DFT results

first transition state in the aqueous cleavage of the Si-H bond of Si(SiH3)3-H (a cluster model of silicon) by OH⁻, 6 further explicit waters, etchant at 1 mol/L, associative path; at this point: Si-O forms by ωB97M-V/SMD//B3LYP-D4 → Si-H Wiberg bond order (bond to the leaving group) 0.82, intrinsic atomic orbital charge on the central Si 0.11 e, intrinsic atomic orbital charge on the leaving H -0.22 e, Si-O Wiberg bond order (forming bond) 0.16
first transition state in the aqueous oxidation of the Si-H bond of Si(OSiH3)2(SiH3)-H (a cluster model of silicon's native oxide) by H2O2 with HF, 3 further explicit waters, etchant at 1 mol/L, its parts already together, multistep oxidation; at this point: Si-O forms and H transfer by ωB97M-V/SMD//B3LYP-D4 → Si-H Wiberg bond order (bond to the leaving group) 0.84, intrinsic atomic orbital charge on the central Si 1.19 e, intrinsic atomic orbital charge on the leaving H -0.20 e, Si-O Wiberg bond order (forming bond) 0.36
transition state in the aqueous oxidation of the Si-H bond of Si-H on the dimer of a nine-atom cage cut from Si(100) and capped with H (a cluster model of silicon) by H2SO5, 3 further explicit waters, etchant at 1 mol/L, its parts already together, one-step oxidation; at this point: Si-O forms, H-O forms, Si-H breaks, O-O breaks and H transfer by ωB97M-V/SMD//B3LYP-D4 (remark: probably too high, as this functional overestimates saddles with a long O-O bond) → Si-H Wiberg bond order (bond to the leaving group) 0.66, intrinsic atomic orbital charge on the central Si 0.07 e, intrinsic atomic orbital charge on the leaving H 0.02 e, Si-O Wiberg bond order (forming bond) 0.10
transition state in the aqueous oxidation of the Si-H bond of SiH(CH3)2-H (a cluster model of hydrogen-rich SiC or SiCO) by HO2⁻, 3 further explicit waters, etchant at 1 mol/L, one-step oxidation; at this point: Si-O forms, H-O forms, Si-H breaks, O-O breaks and H transfer by ωB97M-V/SMD//B3LYP-D4 → Si-H Wiberg bond order (bond to the leaving group) 0.50, intrinsic atomic orbital charge on the central Si 1.21 e, intrinsic atomic orbital charge on the leaving H -0.24 e, Si-O Wiberg bond order (forming bond) 0.59